First-principles data

* Ca₂AlBiO₆ [Fm3̄m, cubic]: MACE-MPA-0 (machine-learned potential) formation energy -2.3 eV per atom
* Ag₁₀Au₂In₃Bi [Pmmm, orthorhombic]: AM05 (remark: doubtful: it includes the strain energy of another functional's geometry) formation energy 0.0 eV per atom
* Hf5WCo4 [P4/mmm]: DFT-HSE06 formation energy -0.4 eV per atom
* Co₃Pt₂ [P3̄m1, trigonal]: DFT-PBEsol formation energy 0.1 eV per atom
* Sr₂Bi₂O₇ [Imma, orthorhombic]: DFT-PBEsol formation energy -1.8 eV per atom
* Au₇Cu [Cmmm, orthorhombic]: PET-MAD-S 1.6 (machine-learned potential) (remark: doubtful: it relaxed to a cell whose proportions differ from the given one's by over 8%) formation energy 0.0 eV per atom
* SrBi₂HfO₆ [R3, rhombohedral]: DFT-r2SCAN formation energy -2.4 eV per atom
* AgSb2S4 [R-3m]: rev-vdW-DF2 (remark: doubtful: the reference from which the result counts may be unsound) formation energy -0.3 eV per atom